First-principles data

a-InGaZnO4 with 6.9 surface OH sites per nm², band of the Ga-O stretch of O bonded to Ga and W (one mode per cell) at the reacting site before the step O-H* + O-WF5* → (O)2WF4* + HF (earlier: WF6 binds at O-H and loses F as HF), 1.2 nm² supercell
functional: r2SCAN+rVV10
remark: one small patch, and a learned potential made the glass
average bond length for the stretching mode: 1.900 Å
Cartesian IFC between the bonded atoms in the bond direction: 7.2 eV/Å²

2×1-reconstructed (100) face of silicon with one hydrogen atom chemisorbed on every dimer atom, band of the C-C stretch of CH bonded to two C and Hf (mixed with the bend of CH bonded to two C and Hf; the 2nd highest in wavenumber of 3 such; 5 modes per cell) at the reacting site after the step Si-H* + Hf(MeCp)2Me(OMe) → Si-Hf(MeCp)2(OMe)* + CH4, 1.2 nm² supercell
functional: r2SCAN+rVV10
remark: the product may have lower forms
average bond length for the stretching mode: 1.416 Å
Cartesian IFC between the bonded atoms in the bond direction: 29.0 eV/Å²
weight of the assigned motion in the band: 65 %

bare (0001)-oriented Ru, band of the O-C stretch of CH bonded to two C and O (mixed with the C-C stretch of CH3 bonded to C; rock of CH3 bonded to C; one mode per cell) at the reacting site after the step AlMe2(OiPr) → AlMe(OiPr)* + Me*, 1.0 nm² supercell
functional: r2SCAN+rVV10
remark: the product may have lower forms
average bond length for the stretching mode: 1.438 Å
Cartesian IFC between the bonded atoms in the bond direction: 14.3 eV/Å²
weight of the assigned motion in the band: 49 %

alpha-cristobalite SiO2 (101) surface carrying 4.9 × 10¹⁴ single silanols/cm², band of the antisymmetric C-H stretch of CH3 bonded to N (the higher in wavenumber of 2 such; 6 modes per cell) at the reacting site after the step La-O-H* + Hf(NMe2)4 → La-O-Hf(NMe2)3* + HNMe2 (earlier: LaCp3 binds at O-H and loses Cp as CpH, then H2O replaces the grafted group's Cp with OH, releasing CpH (twice)), 1.6 nm² supercell
functional: rev-vdW-DF2
remark: other bonds also changed, which the equation doesn't show; the product may have lower forms
average bond length for the stretching mode: 1.104 Å

β-Si3N4(0001) surface terminated with 6.0 NH2 and 6.0 NH per nm², band of the symmetric N-C stretch of CH3 bonded to N (one mode per cell) at the reacting site after the step N-Hf(NH2)(NMe2)2* + NH3 → N-Hf(NH2)2(NMe2)* + HNMe2 (earlier: Hf(NMe2)4 binds at N-H and loses NMe2 as HNMe2, then NH3 replaces the grafted group's NMe2 with NH2, releasing HNMe2), 1.5 nm² supercell
functional: rev-vdW-DF2
remark: the product may have lower forms
average bond length for the stretching mode: 1.452 Å

MgO(111) hydroxylated to 13.1 bridging OH per nm², band of the symmetric N-C stretch of CH3 bonded to N (3 modes per cell) at the reacting site after the step O-H* + Hf(NMe2)4 → O-Hf(NMe2)3* + HNMe2, 0.9 nm² supercell
functional: r2SCAN+rVV10
remark: the product may have lower forms
average bond length for the stretching mode: 1.448 Å
Cartesian IFC between the bonded atoms in the bond direction: 19.8 eV/Å²
weight of the assigned motion in the band: 80 %

hydroxyl-terminated α-Al2O3(0001) (15.3 μ-OH/nm²), band of the Hf-O stretch of O bonded to two Al and Hf (mixed with the Al-O stretch of O bonded to two Al and Hf; one mode per cell) at the reacting site after the step O-HfCl3* + H2O → O-HfCl2(OH)* + HCl (earlier: HfCl4 binds at O-H and loses Cl as HCl), 1.4 nm² supercell
functional: r2SCAN+rVV10
remark: the product may have lower forms
average bond length for the stretching mode: 1.979 Å
Cartesian IFC between the bonded atoms in the bond direction: 15.0 eV/Å²
weight of the assigned motion in the band: 50 %

bare (110)-oriented Mo, band of the C-C stretch of CH3 bonded to C (mixed with the C-C stretch of C bonded to three C and Ru; the lower in wavenumber of 2 such; one mode per cell) at the reacting site after the step Ru(dmbd)(CO)3 → Ru(dmbd)(CO)2* + CO* (dmbd = 2,3-dimethylbutadiene), 1.1 nm² supercell
functional: rev-vdW-DF2
remark: the product may have lower forms
average bond length for the stretching mode: 1.503 Å

hydroxylated monoclinic HfO2(-111), with 2.3 terminal OH and 2.3 bridging OH per nm², band of the antisymmetric C-H stretch of CH2 bonded to two C (one mode per cell) at the reacting site after the step O-H* + Ru(EtCp)(dmpd) → O-Ru(EtCp)* + Hdmpd (dmpd = 2,4-dimethylpentadienyl), 1.3 nm² cell
functional: GGA-PBEsol
remark: the product may have lower forms
average bond length for the stretching mode: 1.106 Å